DFT results

Crystal, Space group, Case, Method, Result
W2Mo3S4Se6, Cm, -, r²SCAN+D3(BJ), "unit-cell edge length a 12.96 Å; lattice parameter b 3.250 Å; lattice parameter c 14.60 Å; ρ_calc 7.132 g/cm³; average distance from each atom to its closest neighbor 2.449 Å; ∠(a, c) of the conventional cell 107.7 deg"
Pb5HgTe6, C2/m, -, GGA-PBEsol, unit-cell edge length a 7.769 Å; lattice parameter b 13.60 Å; lattice parameter c 7.828 Å
CsLi2BiBr6, R-3, "Ge substituting for Bi, 1 in 4", r²SCAN, unit-cell edge length a 6.953 Å; lattice parameter c 26.23 Å; mean distance between the dopant and its 6 nearest neighbours 2.654 Å; lattice volume change on a per-atom basis -1.992 %
tricopper silicide (Cu3Si), C2/m, "indium substitutional on silicon (In_Si), site fraction 1/8", r²SCAN, unit-cell edge length a 5.135 Å; lattice parameter b 5.129 Å; lattice parameter c 7.653 Å; mean distance between the dopant and its 12 nearest neighbours 2.652 Å; lattice volume change on a per-atom basis 2.287 %
BaPdS2, Cmcm, -, HSE06, unit-cell edge length a 6.823 Å; lattice parameter b 10.63 Å; lattice parameter c 5.699 Å; ρ_calc 4.945 g/cm³; average distance from each atom to its closest neighbor 2.557 Å; shortest interatomic distance 2.358 Å
Cd4GeSe6, Cc, -, r²SCAN, unit-cell edge length a 13.00 Å; lattice parameter b 7.504 Å; lattice parameter c 13.01 Å
Nb3Mo3SnGe, R3, -, r²SCAN, unit-cell edge length a 7.228 Å; lattice parameter c 8.873 Å
Hf6PtSn, Pm-3, -, r²SCAN, unit-cell edge length a 5.471 Å
Cu2CdSnS2Se2, C2, -, r²SCAN, unit-cell edge length a 12.51 Å; lattice parameter b 5.709 Å; lattice parameter c 5.724 Å
Pd3Au4AgSn8, P-3m1, "Ga substituting for Sn (site 4 of 4), 1 in 24", r²SCAN, unit-cell edge length a 4.212 Å; lattice parameter c 22.48 Å; mean distance between the dopant and its 6 nearest neighbours 2.692 Å; lattice volume change on a per-atom basis -0.613 %
chalcopyrite zinc germanium arsenide, -, "platinum substitutional on germanium (Pt_Ge), site fraction 1/8", r²SCAN, unit-cell edge length a 5.695 Å; lattice parameter c 11.08 Å; mean distance between the dopant and its 4 nearest neighbours 2.402 Å; lattice volume change on a per-atom basis -0.294 %
Heusler MnCo2Si, Fm-3m, "gold substitutional on manganese (Au_Mn), site fraction 1/8", r²SCAN, unit-cell edge length a 5.633 Å; mean distance between the dopant and its 8 nearest neighbours 2.463 Å; lattice volume change on a per-atom basis 2.672 %
4H-silver, -, "substitutional iridium atom (Ir_Ag) (site 2 of 2), site fraction 1/36", r²SCAN, unit-cell edge length a 2.905 Å; lattice parameter c 9.412 Å; mean distance between the dopant and its 12 nearest neighbours 2.870 Å; lattice volume change on a per-atom basis -0.699 %
ZrTe, P-6m2, "W substituting for Zr, 1 in 18", r²SCAN, unit-cell edge length a 3.800 Å; lattice parameter c 3.842 Å; mean distance between the dopant and its 6 nearest neighbours 2.856 Å; lattice volume change on a per-atom basis -0.974 %
auricupride (AuCu3), -, "vanadium substitutional on copper, site fraction 1/24", r²SCAN, unit-cell edge length a 3.748 Å; mean distance between the dopant and its 12 nearest neighbours 2.674 Å; lattice volume change on a per-atom basis 0.873 %
Cd3ZnSe2Te2, Pm, "aluminum substitutional on cadmium (Al_Cd) (site 2 of 3), site fraction 1/12", r²SCAN, unit-cell edge length a 7.245 Å; lattice parameter b 4.413 Å; lattice parameter c 7.575 Å; mean distance between the dopant and its 4 nearest neighbours 2.525 Å; lattice volume change on a per-atom basis -0.026 %
SrAg4Zn, P-6m2, -, r²SCAN, unit-cell edge length a 5.759 Å; lattice parameter c 4.400 Å
Sn2Ge3Si, Cm, -, r²SCAN, unit-cell edge length a 7.267 Å; lattice parameter b 12.56 Å; lattice parameter c 4.182 Å; ρ_calc 5.145 g/cm³; average distance from each atom to its closest neighbor 2.486 Å; mean Si–neighbor distance (4 nearest neighbors) 2.434 Å
WInO4, P21/c, "F substituting for O (2-fold site), 1 in 16", r²SCAN, unit-cell edge length a 5.754 Å; lattice parameter b 4.734 Å; lattice parameter c 5.763 Å; mean distance between the dopant and its 2 nearest neighbours 2.131 Å; lattice volume change on a per-atom basis 1.227 %
Ti3Al, I4/mmm, "Pb substituting for Al, 1 in 9", r²SCAN, unit-cell edge length a 3.962 Å; lattice parameter c 8.592 Å; mean distance between the dopant and its 12 nearest neighbours 2.945 Å; lattice volume change on a per-atom basis 1.315 %
fergusonite LaNbO4, C2/c, "Pb substituting for Nb, 1 in 4", GGA-PBEsol, unit-cell edge length a 7.421 Å; lattice parameter b 11.48 Å; lattice parameter c 5.273 Å; mean distance between the dopant and its 4 nearest neighbours 2.087 Å; lattice volume change on a per-atom basis 0.960 %
CoCu, P4/nmm, -, GGA-PBEsol, unit-cell edge length a 3.561 Å; lattice parameter c 6.872 Å; ρ_calc 9.335 g/cm³; average distance from each atom to its closest neighbor 2.434 Å; shortest interatomic distance 2.393 Å
TbGa6, P4/nbm, "Si substituting for Ga (5-fold site), 1 in 24", GGA-PBEsol, unit-cell edge length a 5.853 Å; lattice parameter c 7.512 Å; mean distance between the dopant and its 5 nearest neighbours 2.562 Å; lattice volume change on a per-atom basis -0.282 %
Cs2ThH2S4, P-1, "bromine substitutional on sulfur (Br_S) (next to 2 Th), site fraction 1/16", r²SCAN, unit-cell edge length a 4.146 Å; lattice parameter b 7.717 Å; lattice parameter c 9.229 Å; mean distance between the dopant and its 2 nearest neighbours 3.063 Å; lattice volume change on a per-atom basis 0.438 %
YCuC, P42/mmc, -, r²SCAN, unit-cell edge length a 3.744 Å; lattice parameter c 6.761 Å; ρ_calc 5.763 g/cm³; average distance from each atom to its closest neighbor 2.089 Å; mean Y–neighbor distance (4 nearest neighbors) 2.522 Å
Sr4Ca3Zn2, C2/m, -, r²SCAN, "unit-cell edge length a 19.38 Å; lattice parameter b 4.270 Å; lattice parameter c 10.25 Å; ρ_calc 2.653 g/cm³; average distance from each atom to its closest neighbor 3.332 Å; ∠(a, c) of the conventional cell 117.3 deg"
TiPdTe4, P-3m1, "Pt substituting for Pd, 1 in 4", r²SCAN+rVV10, unit-cell edge length a 3.933 Å; lattice parameter c 11.89 Å; mean distance between the dopant and its 6 nearest neighbours 2.668 Å; lattice volume change on a per-atom basis 0.182 %
PdCuSn4, Fmmm, "cadmium substitutional on copper (Cd_Cu), site fraction 1/4", GGA-PBEsol, unit-cell edge length a 9.364 Å; lattice parameter b 9.411 Å; lattice parameter c 11.69 Å; mean distance between the dopant and its 10 nearest neighbours 3.009 Å; lattice volume change on a per-atom basis 3.070 %
Hf4S4SeTe3, P3m1, "O substituting for S (site 2 of 4), 1 in 12", r²SCAN+D3(BJ), unit-cell edge length a 3.727 Å; lattice parameter c 25.24 Å; mean distance between the dopant and its 3 nearest neighbours 2.125 Å; lattice volume change on a per-atom basis -1.241 %
Zr4CoP, P4/mcc, "aluminum substitutional on cobalt (Al_Co), site fraction 1/4", r²SCAN, unit-cell edge length a 6.455 Å; lattice parameter c 5.405 Å; mean distance between the dopant and its 10 nearest neighbours 2.796 Å; lattice volume change on a per-atom basis 1.239 %
BaAu4Bi, F-43m, -, r²SCAN, unit-cell edge length a 8.213 Å
Pd5Ag, P4/mmm, -, r²SCAN, unit-cell edge length a 2.775 Å; lattice parameter c 11.91 Å